SnO2 (space group P42/mnm) with 2.08% of the Sn atoms replaced by Si (5.7×10²⁰ cm⁻³), periodically repeated neutral dopants, lattice constants fixed at the undoped r2SCAN values, no SOC by TASK on r²SCAN geometries (remark: not checked against measurements) => dopant scattering potential for electrons (rms matrix element times cell volume, between states 0.57 Å⁻¹ apart and 1.07 eV from the band edge) 51 eV Å³
polar orthorhombic (Pca21) ZrO2 with V on 12.5% of the cation sites and N on 6.25% of the anion sites, stress-free, one quasi-random Zr28V4O60N4 cell, single domain, axis 1 the long one and 3 along the polarization as counted from fluorite by hybrid DFT (HSE06) (remark: not checked against measurements; the polar phase is strongly distorted; a more distorted form of the stress-free polar phase is lower) => elastic constant C44 71 GPa, elastic constant C55 35 GPa, elastic constant C66 77 GPa
gaseous C3F3, name: trifluoropropargyl radical by r²SCAN-D4//ωB97X-D3(BJ) (remark: not checked against measurements) => vertical ionization energy 9.18 eV, vertical electron affinity 0.86 eV, anion vertical detachment energy 2.66 eV
amorphous ternary In-Sn-O oxide, In:Sn = 9:1 by atom count by hybrid DFT (HSE06) (remark: a learned potential made the glass; not checked against measurements) => share of the lowest empty state on In 43 %, share of the lowest empty state on Sn 4 %, share of the lowest empty state on O 53 %